Calculated properties

Formula; Space group; Case; Method; Remark; Result; experimental value
Bi2Sn3Se6; R-3m; -; r2SCAN+rVV10; -; "formation energy relative to the convex hull 22 meV/atom; cohesive energy 3.32 eV/atom; density ρ 6.76 g/cm³; ΔH_f (incl. SOC) -0.389 eV/atom"; Bi2Sn3Se6 (orthorhombic): density = 6.883 g/cm³ (calculated from X-ray cell)
B2 ZrOs; -; -; DFT (r2SCAN); -; "Zr root mean square displacement (1D RMSD) at 298 K 0.056 Å; Os root mean square displacement (1D RMSD) at 298 K 0.053 Å"; -
La4SbTe2Se; P2/m; at T = 300 K; r2SCAN+rVV10; -; "percentage ratio of third-order to harmonic forces under classical thermal sampling 18; four-phonon scattering as a percentage of all scattering of heat-carrying phonons 13; percentage contribution of tunneling to thermal conductivity 1"; -
Na2SiO2(OH)2·4H2O; P-1; p-type carriers; r2SCAN+SOC; The holes are so heavy that they may hop rather than move in bands, which the calculation assumes; "highest power factor normalised by the relaxation time at room temperature 3.1 ×10¹⁰ W/(m K² s); highest power factor normalised by the relaxation time at 600 K 3.0 ×10¹⁰ W/(m K² s); highest power factor normalised by the relaxation time at 900 K 3.6 ×10¹⁰ W/(m K² s)"; -
Bi12SnO20; I23; -; DFT (r2SCAN); -; "Bi root mean square displacement (1D RMSD) at 298 K 0.094 Å; Sn root mean square displacement (1D RMSD) at 298 K 0.085 Å; O root mean square displacement (1D RMSD) at 298 K 0.110 Å"; -
Ba2BiFeS5; Pnma; at T = 300 K; r2SCAN+rVV10; -; "percentage ratio of third-order to harmonic forces under classical thermal sampling 20; four-phonon scattering as a percentage of all scattering of heat-carrying phonons 5; percentage contribution of tunneling to thermal conductivity 9"; -
orthorhombic LaScO3; Pnma; Sc 2p core level, reference: scandium, in space group 194; DFT (r2SCAN); -; "binding energy relative to the valence band maximum 397.96 eV; chemical shift of the core level -0.34 eV; core-level shift in the initial-state approximation -2.95 eV; screening contribution to the core-level shift 2.61 eV"; -
Sn2P2S6; Pc; -; DFT (r2SCAN); without LO-TO splitting; maximum zone-center phonon frequency (no LO-TO splitting) 609 cm⁻¹; -